Computed values

o-HfO2 [#29], substitutional La on the Hf site (La_Hf), charge +2, spin 3/2, about C1 symmetry, nucleus: O with 2 Hf at 2.01 to 2.12 Å, 1 O at 2.29 Å and 1 La at 2.48 Å, 2.29 Å from the atom with the most spin / r²SCAN on HSE06 geometries (remark: a lower, rearranged state exists; the ground state is unsure; the defect's images may have set the spin's place; the electron may be partly the host's own; in a test radical the isotropic part was over 25% off the all-electron value) / isotropic ¹⁷O hyperfine coupling a -20.0 MHz / axial ¹⁷O hyperfine coupling b (A∥ = a + 2b) -19.1 MHz
corundum (Al2O3), substitutional Hf on the Al site neighboring an O vacancy (Hf_Al–V_O), charge 0, spin 1/2, about C1 symmetry, nucleus: O with 4 Al at 1.84 to 1.98 Å, 3.15 Å from the atom with the most spin / DD-PBE0 on HSE06 geometries / isotropic ¹⁷O hyperfine coupling a -23.7 MHz / axial ¹⁷O hyperfine coupling b (A∥ = a + 2b) -3.41 MHz / quadrupole coupling eQVzz/h of ¹⁷O 2.14 MHz / net spin on the atom (in its Voronoi cell) 0.029 electrons